Calculated properties

- MoP (molybdenum phosphide) (P6̄m2), Ir diffusion via vacancies, substitutional on the P site, paired with V_P: RPBE on r2SCAN geometries (remark: the same calculation in r2SCAN missed its lab check; an upper bound) activation energy for diffusion with a frozen-in vacancy concentration 1.31 eV
- Ti₅Si₃ (titanium silicide) (P6₃/mcm), Ar interstitial migration: PBEsol on rescaled r2SCAN geometries (remark: not checked against measurements) classical migration barrier in the [001] direction (no zero-point correction) 2.08 eV, activation energy for migration parallel to [001] including r2SCAN zero-point energy 2.08 eV
- gaseous TeH(OMe), name: hydrido(methoxo)tellurium: G0W0@ωB97X-D3(BJ)//ωB97X-D3(BJ) (remark: not checked against measurements) IE of occupied level 8, numbered from the top with degenerate levels merged 22.5 eV, IE of occupied level 9, numbered from the top with degenerate levels merged 30.9 eV
- Sr,Nb co-doped antipolar orthorhombic Pbca HfO₂ with 3.12% Sr and 6.25% Nb on the cation sites, no applied stress, one SQS realization with cell contents Hf₂₉Nb₂SrO₆₄: r2SCAN+rVV10 mean Bader charge on Nb atoms 2.88 e, mean Bader charge on Hf atoms 2.73 e, mean Bader charge on Sr atoms 1.59 e, mean Bader charge on O atoms -1.35 e
- C (Fd3̄m), nitrogen interstitial at the Lomer edge dislocation, Burgers vector 1/2⟨110⟩, line along ⟨110⟩, glide plane (001), core structure: 5/7 ring, one defect per 10.1 Å of line: r2SCAN (remark: the crystal between the cell's cores is strongly sheared) nearest-neighbor distance of N at the dislocation core, charge state -1 1.31 angstrom, net atomic charge of N at the dislocation core from Löwdin population analysis, charge state -1 -0.54 e, lowest-energy site to core center distance (q = -1) 0.8 angstrom, excess Voronoi volume of its most stable site in the clean dislocation core, for charge state -1 14.1 %
- aqueous-phase oxidation of SiHF₂-SiH₃ (a model cluster for silicon) by ClO⁻ at the Si-Si bond, extra explicit H2O: 3, etchant: 1 mol/L, path: alternative to lowest found, mechanism: multistep oxidation: DLPNO-CCSD(T)/CBS//B3LYP-D4 plus ωB97M-V/SMD solvation (remark: this method missed its lab check; rough, as a constrained structure stands in for a saddle; only the oxidant's O transfer was searched, and its Cl transfer may be much faster) Gibbs free energy barrier at 25 °C (largest rise from the reactants or any preceding minimum) 47.2 kJ/mol
- gallium- and lutetium-codoped wurtzite AlN, with 12.5% and 12.5% of cation sites occupied, respectively, σ = 0, Al₃₆Ga₆Lu₆N₄₈ SQS (one configuration), lowest path found for P reversal of 48 f.u., no constraint on the path: r2SCAN+rVV10 V/N_cation at the transition state 22.77 Å³, c/a (TS) 1.616, calculated band-gap energy (at the transition state) 3.45 eV
- non-crystalline Zr₂Al₂O₇, reaction Al-O + H2 → Al-H + H-O of one molecule with one Al-O bond, avg. over 3 typical bond sites: r2SCAN+rVV10 (remark: this method missed its lab check on reaction energies; a learned potential made the glass; the search is unsure in glasses with a metal; many such bonds gave no path; at some sites the attacked bond doesn't fully break) ΔrE relative to the infinitely separated molecule and glass, negative if exoergic 1.32 eV